Calculated properties

Formula & Symmetry & System & Method & E$_{surf}$ [J m⁻²] \\
\hline
Nb4Sn3 & I4/mmm & (101) surface, 10.6 Å film & DFT (r2SCAN) & 1.8 \\
FePt$_{5}$(110) & P4/mmm & t$_{film}$ = 7.7 Å & MEAM (force field) & 2.4 \\
CaAg$_{4}$Zn$_{2}$(100) & I4/mmm & t$_{film}$ = 10.4 Å & DFT (r2SCAN) & 1.0 \\
Sr3InAlSi2 & Imm2 & (010) surface, 7.2 Å film & DFT (PBEsol) & 0.9 \\